First-principles data

crystal; system; theory; remark; net Rh atom uptake per ALD cycle at 200 °C [atoms/nm²]; net Rh atom uptake per ALD cycle at 300 °C [atoms/nm²]; net Rh atom uptake per ALD cycle at 400 °C [atoms/nm²]
Rh thermal ALD on the Rh(111) surface with Rh(acac)3 as the precursor and H2 as the co-reactant; doses: 10 Pa for 2 s then 100 Pa for 10 s, with 5 s purges, acac: acetylacetonate; a mean-field microkinetic model on rev-vdW-DF2 (worse than guessing on published processes); "this model missed its lab check; the model has no sink for the precursor's carbon, so any that stays limits growth; self-limited growth"; 0.37; 0.73; 0.57